Simulation summary

- amorphous InGaZnO4, Zn atom (bonded to 5 O; 3.90 Å from the defect) at interstitial H (charge -1; as a hydroxyl; nearest metals Zn at 2.2 Å, Ga at 2.4 Å, Ga at 2.6 Å, In at 2.7 Å and Ga at 3.1 Å): r²SCAN (remark: such values missed their lab check; a learned potential made the glass; the structure isn't a minimum in HSE06; metals trap two of the electrons, and in HSE06 such forms are almost never as stable as charge +1; includes a lasting rearrangement of the glass) ⁶⁷Zn NMR quadrupolar coupling parameter C_Q 10.5 MHz, electric field gradient asymmetry parameter 0.32